When an ultrathin sheet of orthorhombic AuInTe2 (gold indium telluride) in Pccm, #49 (4 layers) is calculated with DFT-LDA, the electron affinity is 4.20 eV. When the (001) surface plane of orthorhombic V-W-Mo compound V6W5Mo in Immm, #71 (12.9 Å film) is calculated with HSE06 hybrid DFT (remark: doubtful: it includes the strain energy of another functional's geometry), the surface energy is 3.29 J/m². When a Sn-on-As substitution (next to 4 Al) in trigonal GaAl2AsSb2 in P3m1, #156 (1 in 8) is calculated with r2SCAN meta-GGA, the calculated gap between filled and empty levels is 0.000 eV. When AgAuCuGa2 in Fmm2 is calculated with optB88-vdW (remark: doubtful: it includes the strain energy of another functional's geometry), the energy of mixing from Ag2CuGa2 and Au2CuGa2 in the I4mm structure is -14.08 meV/atom. When the neutral O self-interstitial in tetragonal LaY2InO (lanthanum yttrium indium oxide) in P4/mmm, #123 (30-atom cell) is calculated with DFT (PBEsol), the density of states within about 0.4 eV of the Fermi level is 0.597 states/eV per atom. We ran r2SCAN meta-GGA on a Mo-on-Ti substitution in tetragonal Ti-Ru-Ni-Al compound TiRu2NiAl2 in P4mm, #99 (1 in 4) and found that its density of states within about 0.4 eV of the Fermi level is 0.514 states/eV per atom. We ran PBEsol+SOC on Sr2Ag6In in P-3m1 (remark: doubtful: it includes the strain energy of another functional's geometry) and found that its formation energy is -0.21 eV per atom. We ran r2SCAN meta-GGA on tetragonal Ca2Ir2GaGe (calcium iridium gallium germanide) in P4mm, #99 and found that its bulk modulus is 75 GPa. When the (0001) surface plane of rhombohedral Ag-Cu compound AgCu8 in R-3, #148 (18.8 Å film) is calculated with DFT (PBEsol), the work function is 4.91 eV. When Sr substituting for La in LaY3O6 in R3 (1 in 4) is calculated with DFT (PBEsol), the calculated widest gap near the Fermi level is 4.211 eV and the calculated gap between filled and empty levels is 0.000 eV. We ran DFT (PBEsol) on the (100) surface of TaB2 in I41/amd (6.4 Å film) and found that its surface energy is 2.83 J/m². When a neutral vacant Zr site in tetragonal Mg-Zr-Ga compound MgZrGa6 in P4/mmm, #123 (32-atom cell) is calculated with r2SCAN meta-GGA, the density of states within about 0.4 eV of the Fermi level is 0.358 states/eV per atom. We ran r2SCAN meta-GGA on monoclinic Ga2Al5SiP2Sb6 in Cm, #8 (middle pair) and found that its lattice constant a is 13.73 Å, its lattice constant b is 16.79 Å, its lattice constant c is 10.06 Å and its shortest distance between the two Si atoms is 4.327 Å. When monoclinic SiO2 in C2/c, #15 is calculated with HSE06 hybrid DFT, the lattice constant a is 14.00 Å, the lattice constant b is 5.010 Å, the lattice constant c is 8.885 Å and the β of the conventional cell is 129.0 °. When TaMoN in R3m is calculated with HSE06 hybrid DFT (remark: doubtful: it includes the strain energy of another functional's geometry), the formation energy is -0.50 eV per atom. We ran DFT (PBEsol) on a Si-on-Sb substitution (10-fold site) in orthorhombic RbKAuSb (rubidium potassium gold antimonide) in Amm2, #38 (1 in 8) and found that its substitution energy is 1.61 eV. We ran HSE06 hybrid DFT on orthorhombic AgGaTeSe in I2_12_12_1, #24 and found that its calculated band gap is 0.71 eV. We ran MACE-MPA-0 (machine-learned potential) on a neutral Rh interstitial in Zr3RhGa5 in P31m (27-atom cell, from the pure elements) and found that its formation energy is 2.06 eV. When W substituting for Hf in 1T-HfTe2 in P-3m1 (1 in 9) is calculated with N12 (remark: doubtful: it includes the strain energy of another functional's geometry), the substitution energy is 2.79 eV. When the (100) surface of Co2Pt in C2/m (11.6 Å film) is calculated with r2SCAN meta-GGA, the density of states within about 0.2 eV of the Fermi level is 0.824 states/eV per atom, the spin polarisation near the Fermi level is -67.82 % and the largest spin moment on one atom is 2.197 μB. When a neutral vacant Hf site (next to 3 C and 3 N) in trigonal HfZrCN in P3m1, #156 (32-atom cell, from the pure elements) is calculated with DFT (PBEsol), the formation energy is 7.06 eV. We ran DFT-LDA on monoclinic GeBiSbSe4 in Pm, #6 (remark: doubtful: the gap is so narrow that the bands may be inverted) and found that its hole mass (harmonic mean over directions) is 0.304 m_e. When the (001) surface plane of tetragonal Y-Ru-Sn compound YRu4Sn6 in I-42m, #121 (14.7 Å film) is calculated with HSE06 hybrid DFT (remark: doubtful: it includes the strain energy of another functional's geometry), the surface energy is 1.60 J/m². We ran DFT (PBEsol) on a Pb-on-In substitution in tetragonal Ti6In2N (titanium indium nitride) in P4/mmm, #123 (1 in 8) and found that its density of states within about 0.4 eV of the Fermi level is 1.168 states/eV per atom. When monoclinic Ti4Si3Ge in P2/m, #10 is calculated with r2SCAN meta-GGA, the density of states within about 0.4 eV of the Fermi level is 0.533 states/eV per atom. We ran HSE06 hybrid DFT on the (001) surface plane of orthorhombic PbTe2 (lead telluride) in Pnnm, #58 (4.7 Å film) and found that its calculated smallest direct gap is 1.616 eV. We ran r2SCAN meta-GGA on the (10-11) surface of Ba2Ag6In in P-3m1 (8.2 Å film) and found that its surface energy is 0.72 J/m². We ran HSE06 hybrid DFT on the (10-10) surface plane of hexagonal Th-Ni-Al compound ThNiAl in P-62m, #189 (6.0 Å film) and found that its density of states within about 0.2 eV of the Fermi level is 0.602 states/eV per atom. When the (100) surface plane of monoclinic H2V2O5 in C2/m, #12 (11.9 Å film) is calculated with GAM (remark: doubtful: it includes the strain energy of another functional's geometry), the surface energy is 0.12 J/m². We ran B1WC on a neutral F vacancy in KLiRhF6 in P312 (27-atom cell) and found that its calculated widest gap near the Fermi level is 1.882 eV, its calculated gap between filled and empty levels is 0.674 eV, its net spin moment of the cell is 2 μB and its largest spin moment on one atom is 0.752 μB. We ran DFT-LDA on tetragonal RbK2ReO4 (rubidium potassium rhenium oxide) in I-4, #82 (remark: doubtful) and found that its mean electron effective mass is 3.10 electron masses. We ran r2SCAN meta-GGA on the (0001) surface of Sn2Se3 in R-3c (13.0 Å film) and found that its electron affinity is 4.66 eV.